{"compound": "TaNb3As2P2", "space_group": "Cm", "system": "(001) plane strained biaxially by -0.5%", "method": "PBEsol", "length of lattice vector a [Å]": 11.87, "cell length b [Å]": 3.348, "unit-cell edge length c [Å]": 6.812, "crystal density [g cm⁻³]": 8.586, "mean nearest-neighbor separation [Å]": 2.532, "shortest center-to-vertex distance in the P coordination polyhedron [Å]": 2.506}